At the r2SCAN level, orthorhombic KHg₂(SO₃)Cl₃ [Cmc2₁] shows a refractive indices for light polarised (along a) of 1.763, a refractive indices for light polarised (along b) of 1.866 and a refractive indices for light polarised (along c) of 1.803. According to r2SCAN, CdZn4Te4Se [Imm2] has a refractive indices for light polarised (along a) of 2.752, a refractive indices for light polarised (along b) of 2.740 and a refractive indices for light polarised (along c) of 2.756.